First-principles data

uranium tungsten nitride (UWN₄) in P4/mmm, +1.5% biaxial strain in the (001) plane, other dimensions held by WC → density of states N(E) averaged over approximately E_F ± 0.2 eV 0.417 states/eV per atom
Sn₂Zn₃Se₃Te₂ in R-3m by HSE06 → density of states N(E) averaged over approximately E_F ± 0.2 eV 0.093 states/eV per atom
SnV₂S₅Te in P3m1 by PBEsol+SOC → density of states N(E) averaged over approximately E_F ± 0.2 eV 0.447 states/eV per atom, maximum local spin moment 0.715 μ_B, largest single-atom μ_orb (magnitude) 0.017 μ_B
titanium cobalt germanide (TiCoGe) in P-62m by r²SCAN (remark: doubtful: it relaxed to a cell whose proportions differ from the given one's by over 8%) → density of states N(E) averaged over approximately E_F ± 0.2 eV 0.513 states/eV per atom, spin polarization around the Fermi energy 25.10 %, maximum local spin moment 1.363 μ_B
intermetallic Ca₂Pd₃AgSn₄ in P-4m2, on the lattice of Ca2Pd3AgGa4 by PBEsol (remark: doubtful: the k-mesh, or the interpolation on it, may be too coarse) → density of states N(E) averaged over approximately E_F ± 0.2 eV 0.470 states/eV per atom
BaRh3Sn2 in P6/mmm by HSE06 → density of states N(E) averaged over approximately E_F ± 0.2 eV 0.240 states/eV per atom, shear modulus (VRH average) 64.55 GPa, isotropic Young's modulus in the Voigt–Reuss–Hill (VRH) scheme 163.4 GPa, elastic constant C11 175.1 GPa, elastic constant C12 52.65 GPa, elastic constant C13 94.31 GPa
intermetallic Nb₃Ru₂Mo₂ in R-3m by PBEsol → density of states N(E) averaged over approximately E_F ± 0.2 eV 0.921 states/eV per atom
nickel nitride (Ni₄N₃) in I4/mmm by PBEsol → density of states N(E) averaged over approximately E_F ± 0.2 eV 0.768 states/eV per atom
intermetallic Pd₂Pt₆In in Imm2 by vdW-DF-cx → density of states N(E) averaged over approximately E_F ± 0.2 eV 1.048 states/eV per atom
Zr₅TeS₃ in Cm by LDA → density of states N(E) averaged over approximately E_F ± 0.2 eV 0.660 states/eV per atom
NiTe2 in R-3m by rVV10 → density of states N(E) averaged over approximately E_F ± 0.2 eV 0.673 states/eV per atom, average Fermi velocity 4.390 10⁵ m/s
TaNbB3 in Amm2, +1.5% uniaxial strain along [010] by PBEsol → density of states N(E) averaged over approximately E_F ± 0.2 eV 0.264 states/eV per atom, elastic strain energy 2.571 meV atom⁻¹, uniaxial stress σ (positive in tension) 6.008 GPa
intermetallic Ru₂Co₂Ag in I4mm by PBEsol → density of states N(E) averaged over approximately E_F ± 0.2 eV 1.281 states/eV per atom, spin polarization around the Fermi energy 5.68 %, shear modulus (VRH average) 107.9 GPa, isotropic Young's modulus in the Voigt–Reuss–Hill (VRH) scheme 279.6 GPa, elastic constant C11 409.6 GPa, elastic constant C12 112.8 GPa
intermetallic Ta₂W₃Ni in C2, at 8 GPa by HSEsol → density of states N(E) averaged over approximately E_F ± 0.2 eV 0.698 states/eV per atom
intermetallic Ta₃Cr₅ in P4/mmm, on the lattice of V3Cr5 by r²SCAN → density of states N(E) averaged over approximately E_F ± 0.2 eV 0.513 states/eV per atom
CuPdSn2S6 in Cm by rev-vdW-DF2 → density of states N(E) averaged over approximately E_F ± 0.2 eV 0.260 states/eV per atom, spin polarization around the Fermi energy -32.91 %, maximum local spin moment 0.213 μ_B